We ran HISS on substitutional C on an O site with added H near the amorphous Al2O3/amorphous InGa3Zn2O8 interface (a-InGa3Zn2O8 side of interface 1, d = 1.0 Å) (remark: one site in one model; a metastable level in HSE06; the glass itself may hold the carrier; the passivant doesn't stay bonded at the defect; includes a wider rearrangement of the stack; its depth differs with its charge; the same calculation in HSE06 missed its lab check) and found that its ε(+2/+1) − E_VBM, a-InGa3Zn2O8 is 3.53 eV.
We ran DFT-r2SCAN on ZnO (P63mc) with La on 1.39% of the Zn sites (5.9×10²⁰ cm⁻³) (periodic array of neutral dopants, at the undoped r2SCAN lattice, no spin-orbit coupling) (remark: not checked against measurements) and found that its EF − EC (undoped host with the same number of electrons in jellium) is 0.872 eV.
When interstitial Ir (Ir_i) in sapphire (alumina) (charge 0, spin 1/2, about C1 symmetry, nucleus: Al with 6 O at 1.85 to 1.97 Å, 4.11 Å from the atom with the most spin) is calculated with PBEsol on HSE06 geometries (remark: this charge is never the stable one; the isotropic part lacks core polarization), the ²⁷Al isotropic hyperfine coupling constant is 24.0 MHz and the b(²⁷Al) = (A∥ − A_iso)/2 is 1.68 MHz.
When the Cu-S pair (CuZn–SO) in zinc oxide (charge +2, C1 symmetry, local vibrational mode: the 2nd highest of 3 found about its light atoms, in a phonon gap) is calculated with DFT-r2SCAN, the polar angle θ of the displacement relative to c (defect S) is 32 °.
When Al on Si's site next to interstitial Li in α-quartz SiO2 in P3221 (charge -1, spin 1/2, about C1 symmetry, nucleus: Si with 4 O at 1.63 to 1.70 Å and 1 Li at 2.62 Å, 2.65 Å from the atom with the most spin) is calculated with DD-PBE0 on HSE06 geometries (remark: this charge is never the stable one; the isotropic part lacks core polarization), the A_iso(²⁹Si) is -86.3 MHz and the ²⁹Si anisotropic hyperfine parameter b (with A∥ = a + 2b) is -13.1 MHz.
We ran RPBE//r²SCAN+rVV10 on the etch step HF(g) → F (on 1 Ru) + H (on 3 Ru) (HF breaking its H-F bond) on bare Ru(10-10) surface (in-plane supercell area: 0.92 nm2) (remark: not checked against measurements; its electronic state is in doubt; r2SCAN+rVV10's magnetism here may be an artefact) and found that its Ea from the adsorbed state is 0.39 eV, its relative energy of the transition state, with the separated reactants as zero is 0.31 eV and its energy barrier for the back reaction is 0.95 eV.
We ran RPBE on rescaled r²SCAN geometries on He migration by the interstitial mechanism in RuO2 in P42/mnm (remark: not checked against measurements; run without spin, though r2SCAN would give the crystal moments) and found that its classical energy barrier to three-dimensional migration (no ZPE) is 1.42 eV and its 3D diffusion barrier with r2SCAN zero-point correction is 1.44 eV.
When gaseous W(CO)5(thf) (name: pentacarbonyl(tetrahydrofuran)tungsten) is calculated with binary-encounter-Bethe (BEB) theory on Hartree-Fock orbitals with an ωB97M-V threshold (remark: not checked against measurements; its ionization threshold is unsure), the total ionisation cross section σ_ion for 8 eV electrons is 0.248 Å², the total ionisation cross section σ_ion for 10 eV electrons is 1.53 Å², the total ionisation cross section σ_ion for 12 eV electrons is 2.72 Å², the total ionisation cross section σ_ion for 15 eV electrons is 4.35 Å², the total ionisation cross section σ_ion for 20 eV electrons is 8.82 Å² and the total ionisation cross section σ_ion for 30 eV electrons is 17.8 Å².
When an N atom (bonded to 2 C and Hf, and to In of the surface; one of 2 alike) of intact adsorbed Hf(NEtMe)4 on clean (111) facet of bixbyite-structured In2O3 (adsorption density 0.56 nm⁻²) is calculated with r²SCAN on r²SCAN+rVV10 geometries, the Q_Bader of N (ground state) is -1.26 e, the QTAIM charge of N in the presence of the core hole, including the hole's charge is -1.20 e, the increase in the adsorbate's Bader electron population with the core hole (an overestimate of the charge transfer) is 0.24 and the range of initial-state N 1s core-level shifts among like atoms (max − min) is 0.13 eV.
When the aqueous oxidation of the Ge-H bond of Ge(GeH3)3-H (a cluster model of germanium) by H2O2 with F⁻ (3 additional explicit water molecules, 1 M preassociated etchant, single-step oxidation) is calculated with PBE0-D3(BJ)/SMD//B3LYP-D4 (remark: this method missed its lab check; the change with temperature is unreliable; B3LYP-D4 and ωB97M-V disagree, so the saddle may be misplaced; ωB97M-V's barriers for Ge and SiGe are far above those from measured etch rates), the log10 of the pseudo-first-order Eyring rate constant per bond in s⁻¹ at 80 °C and 1 mol/L preassociated etchant is -6.9.
We ran TASK on r²SCAN geometries on the F-43m GaSb host with tin incorporated at 3.12% of the gallium lattice positions (5.5×10²⁰ cm⁻³) (regular array of uncharged dopant atoms, r2SCAN+rVV10-optimized cell of the undoped host, spin-orbit effects omitted) (remark: not checked against measurements) and found that its M_rms·V_cell for dopant scattering of electrons (q = 0.89 Å⁻¹, states 0.14 eV from Ec) is 46 eV Å³.
We ran r²SCAN+rVV10 on an N atom (bonded to 2 C and Ta; N-C 1.43 to 1.45 Å, N-Ta 2.04 Å; one of 4 alike) of intact adsorbed Ta(NMe2)5 on clean (001)-oriented C54 TiSi2 surface (adsorption density 0.64 nm⁻²) (remark: the thin slab distorts; the surface is metastable, as it has a lower form; at best metastable, as a reacted form is lower) and found that its height z (z = 0 at the top heavy atom of the adsorbate-free surface) is 3.7 Å.